a-MoO3 with 4.1 OH/nm² (Mo native oxide model), reaction Hf(NMe2)4 → Hf(NMe2)3* + NMe2* (Hf(NMe2)4 = tetrakis(dimethylamido)hafnium) at a full inhibitor layer of butanethiol (bound by BuSH + OH* → C4H9S* + H2O; 4.1 per nm²), less one molecule per cell,, 10 Pa gas pressure, 1.46 nm² cell by transition-state theory on r2SCAN+rVV10 (remark: not checked against measurements; from a constrained structure, not a true saddle; one patch of a glass that a learned potential made; with estimated vibrations) -> lg(A/s⁻¹) for the forward reaction of the adsorbed reactant, T = 250 °C 9.9, lg(k/s⁻¹) for the reaction starting from the adsorbed state, 250 °C 7.3
HfO2, primary O recoil, monoclinic baddeleyite structure, axes a < b < c, β = 99°, bonded to 4 Hf, 192-atom cell at 0 K, kicked along [1 0.07 0.37], 61° from pointing at a bonded neighbour, on a line that passes 0.9 Å from the O atom 2.8 Å ahead by r2SCAN molecular dynamics -> maximum PKA displacement at a recoil energy of 11.9 eV 1.71 Å, maximum PKA displacement at a recoil energy of 14.3 eV 1.93 Å, maximum PKA displacement at a recoil energy of 17.2 eV 2.23 Å, maximum PKA displacement at a recoil energy of 20.6 eV 2.51 Å, maximum PKA displacement at a recoil energy of 24.8 eV 2.72 Å, maximum PKA displacement at a recoil energy of 27.1 eV 3.72 Å
[Zn(C6H5O7)(H2O)3]− in water, octahedral, singlet, ligand bound by 1 alcohol OH and 2 carboxyl O, protonated at coordinated alcohol O; ligand, in any protonation state: citrate by B3LYP-D4/C-PCM with no outer waters -> highest harmonic vibrational frequency 3826 cm^-1
bixbyite In2O3 (space group Ia-3), Re on In's site, in its lowest form at each charge by HSE06 hybrid DFT (remark: the supercell may bias an open shell's anisotropy; not checked against measurements) -> P_min (q = +3, EF at VBM), lowest principal value of the elastic dipole tensor Pij (P > 0 for expansion) 0.5 eV, elastic dipole P_mid (intermediate eigenvalue, positive for outward expansion of the crystal), charge +3, EF = VBM 2.0 eV, P1 in the +3 charge state for EF = Ev (elastic dipole principal values ordered P1 ≥ P2 ≥ P3, positive for dilatation of the crystal) 2.7 eV
amorphous Al2O3 surface bearing 7.2 OH groups per nm², reaction Mo(CO)6 → Mo(CO)5* + CO at a full inhibitor layer of ethanethiol (bound by EtSH + OH* → C2H5S* + H2O; 4.5 per nm²), 1.11 nm² of surface per supercell by optB88-vdW//r2SCAN+rVV10 (remark: not checked against measurements; from a constrained structure, not a true saddle; one patch of a glass that a learned potential made; the slab has a lower form) -> transition-state energy relative to the separated reactants 2.15 eV, activation energy from the adsorbed state 2.75 eV
c-BN, boron-on-nitrogen antisite (B_{N}), most stable geometry for each charge state by DD-r2SCAN (remark: not checked against measurements) -> P_min (q = -1, EF at VBM), lowest principal value of the elastic dipole tensor Pij (P > 0 for expansion) 7.7 eV, elastic dipole P_mid (intermediate eigenvalue, positive for outward expansion of the crystal), charge -1, EF = VBM 14.9 eV, P1 in the -1 charge state for EF = Ev (elastic dipole principal values ordered P1 ≥ P2 ≥ P3, positive for dilatation of the crystal) 14.9 eV
B2H6 adsorbed on β-Si3N4(0001) with 6.0 F and 6.0 NH per nm², coverage 0.67 per nm², intact by RPBE-D3//r2SCAN+rVV10 (remark: not checked against measurements) -> adsorption energy E_ads (negative = exothermic) -0.28 eV
(334)/[1-10] symmetric tilt GB of β-Sn by r2SCAN meta-GGA (remark: not checked against measurements; r2SCAN puts another bulk phase lower; a lower structure may exist; the boundary is a wide layer) -> W_sep (to plain, relaxed crystal faces) 0.72 J/m²
SiO2 on Si(001) (model 2), O vacancy with added 2 F (charge 0; 0.4 Å into the amorphous SiO2 from the interface; nearest its centre are F at 1.0 Å, F at 1.4 Å and Si at 2.1 Å) in a stack by PBEsol on HSE06 geometries (remark: atoms' shifts narrowly missed their lab check; one small model of the interface) -> defect-induced initial-state Si 2p core-level shift for one atom 2.1 Å from the defect center -0.14 eV, defect-induced initial-state Si 2p core-level shift for one atom 2.2 Å from the defect center 0.10 eV, defect-induced initial-state O 1s core-level shift for one atom 2.4 Å from the defect center 0.07 eV, defect-induced initial-state O 1s core-level shift for one atom 3.0 Å from the defect center 0.09 eV, defect-induced initial-state Si 2p core-level shift for one atom 3.4 Å from the defect center 0.02 eV, defect-induced initial-state O 1s core-level shift for one atom 3.5 Å from the defect center 0.22 eV
second intermediate in the aqueous cleavage of the Si-N bond of Si(NH2)3-NHSiH3 (a cluster model of silicon nitride) by HO2⁻ (keeping its O-O bond), 3 further explicit waters, etchant at 1 mol/L, associative path; at this point: adduct by ωB97M-V/SMD//B3LYP-D4 -> WBI(Si–N_leaving) 0.31, IAO net charge q(Si) of the central atom 1.70 e, IAO-derived partial atomic charge on the N being displaced -0.98 e, Wiberg bond index of the newly formed Si–O bond 0.68
InGaZnO4 (space group P2/m), sulfur on the oxygen site (S_{O}), Ga and Zn ordered in rows, charge +3, spin 1/2, on the O site with 3 In and 1 Zn at a mean 2.12 Å, about C1 symmetry, nucleus: Ga with 5 O at 1.86 to 2.15 Å, 4.13 Å from the atom with the most spin by PBEsol on HSE06 geometries (remark: this charge is never the stable one; the isotropic part lacks core polarization) -> ⁶⁹Ga isotropic hyperfine coupling -5.26 MHz, dipolar hyperfine coupling T(⁶⁹Ga) (A∥ = A_iso + 2T) -0.31 MHz
vapor-phase elimination of atomic H from TaH2F to give TaHF by ωB97M-V//ωB97X-D3(BJ) (remark: not checked against measurements; a ground state's spin is unsure) -> BDE(0 K) 3.36 eV
gas-phase reaction BMe2(OSiH3) → BMe2 + OSiH3 by a collision-limit estimate on ωB97M(2)//PBE0-D3(BJ) (remark: not checked against measurements) -> log10 of the upper-bound first-order rate constant (s⁻¹) in the high-pressure limit at 200 °C -50.5, log10 of the upper-bound first-order rate constant (s⁻¹) in the high-pressure limit at 300 °C -38.4, log10 of the upper-bound first-order rate constant (s⁻¹) in the high-pressure limit at 400 °C -29.8
OH-terminated α-cristobalite SiO2(101) bearing 4.9 single Si–OH groups per square nanometer, Cl atom (bonded to B; accepting an H bond from O; one of 2 alike) of intact adsorbed BCl3, surface concentration Γ = 0.61 nm⁻² by r2SCAN ΔSCF on r2SCAN+rVV10 geometries (remark: its lab check passed, but had no case like this) -> chlorine 2p3/2 ionisation energy referred to the adsorbate-free surface's vacuum level after calibration against a single measured line 205.01 eV
amorphous indium gallium zinc oxide with an atomic ratio of In:Ga:Zn = 4:2:3, O atom (neighbours In at 2.16 Å (which has 5 O), In at 2.17 Å (6 O), In at 2.20 Å (6 O), In at 2.26 Å (6 O)), quenched structure 2, no defects by LAK ΔSCF on r2SCAN geometries (remark: not checked against measurements; a learned potential made the glass) -> O 1s core-level binding energy shift relative to the O average in the defect-free film -0.60 eV
Ru (space group P6_3/mmc), vacancy-mediated jump of one Rh solute atom into an adjacent vacant Ru site, jump distance 2.7 Å, fractional displacement (1, 1, 0) by r2SCAN + a wind-force scattering model (remark: this method missed its lab check; the calculated sign isn't robust; its sign is often wrong in transition metals) -> electromigration wind-force coefficient K, Z*_wind × ρ, with j parallel to the jump vector (negative = force in the direction of electron flow) 6 μΩ cm
gaseous GeEt2, name: diethylgermanium by binary-encounter-Bethe (BEB) theory on Hartree-Fock orbitals with an ωB97M-V threshold (remark: not checked against measurements) -> 8 eV total electron ionisation (EI) cross-section 0.00566 Å², 10 eV total electron ionisation (EI) cross-section 0.649 Å², 12 eV total electron ionisation (EI) cross-section 1.46 Å², 15 eV total electron ionisation (EI) cross-section 2.97 Å², 20 eV total electron ionisation (EI) cross-section 6.41 Å², 30 eV total electron ionisation (EI) cross-section 11.2 Å²
Si32C16O48H32 model of organosilicate glass (SiCOH) in which one bridge in four is CH2, one triplet O2 molecule, most stable site in a single supercell, center 3.05 Å from the nearest unperturbed host atom, shortest guest–host distance d(O–H) = 2.65 Å by rev-vdW-DF2 on r2SCAN+rVV10 geometries (remark: not checked against measurements; the glass is a bond-switching model; the search can miss sites where the gas takes an electron or reacts) -> ΔE_sol (free gas → dissolved state, negative if exothermic) -0.25 eV
gaseous GeH(NMe2)2, name: bis(dimethylamido)hydridogermanium by ωB97M-V//ωB97X-D3(BJ) -> Ge-centred 4p character of the orbital holding the additional electron in the structurally relaxed anion 54 %, Ge-centred 4s character of the orbital holding the additional electron in the structurally relaxed anion 20 %, N-centred 2p character of the orbital holding the additional electron in the structurally relaxed anion 11 %, H-centred 1s character of the orbital holding the additional electron in the structurally relaxed anion 9 %, root-mean-square (RMS) radius of the orbital occupied by the extra electron in the geometry-optimized anion 1.9 Å
diamond-cubic Ge, manganese interstitial (Mn_{i}), most stable geometry for each charge state by HSE06 hybrid DFT -> ΔEf (q = +2, EF = E_VBM) at a hydrostatic volume change ΔV/V0 = -1.5% 115 meV, ΔEf (q = +2, EF = E_VBM) at a hydrostatic volume change ΔV/V0 = +1.5% -110 meV, formation energy relative to the unstrained crystal at -2% biaxial strain in the (001) plane, most stable orientation, defect charge +2, Fermi energy at the valence band edge 398 meV, formation energy relative to the unstrained crystal at +2% biaxial strain in the (001) plane, most stable orientation, defect charge +2, Fermi energy at the valence band edge 163 meV, formation energy at -1% strain under [110] uniaxial stress relative to the unstrained crystal, charge state +2, energetically most favourable orientation, Fermi level at the valence band maximum 184 meV, formation energy at +1% strain under [110] uniaxial stress relative to the unstrained crystal, charge state +2, energetically most favourable orientation, Fermi level at the valence band maximum 39 meV
near-interfacial H_i defect in an a-HfO2/a-In3GaZn2O8 stack, site in a-HfO2 at 6.2 Å from interface no. 2, bound to 1 O in the +1 state and to 3 Hf in the -1 state by HSE06 hybrid DFT (remark: one site in one model; one charge is only metastable; this method missed its lab check) -> defect level (+1/-1) above EV of a-In3GaZn2O8 3.88 eV, (+1/-1) charge transition level below the CBM of amorphous In3GaZn2O8 -1.62 eV, defect level (+1/-1) above EV of a-HfO2 3.78 eV, (+1/-1) charge transition level below the CBM of amorphous HfO2 1.77 eV
sinoite (Si2N2O), vacancy-carbon pair (v_{O}–C_{N}), charge 0, spin 1/2, about C1 symmetry, nucleus: Si with 1 O at 1.63 Å, 2 N at 1.72 Å and 1 C at 1.82 Å, 1.82 Å from the atom with the most spin by PBEsol on HSE06 geometries (remark: the isotropic part lacks core polarization) -> ²⁹Si a_iso 30.4 MHz, axial component b of the ²⁹Si hyperfine tensor (A∥ = a + 2b) 0.65 MHz
wurtzite BeO (space group P6_3mc), sulfur on the oxygen site (S_{O}) by HSE06 hybrid DFT (remark: a further charge may be stable) -> lowest stable charge state q -2 e
one Ni atom on free-standing pristine monolayer 1T-HfSe2, where it lands, in a periodic sheet of 48 atoms by r2SCAN+rVV10 -> highest occupied level relative to vacuum on the atom side -5.62 eV, lowest unoccupied level relative to vacuum on the atom side -4.95 eV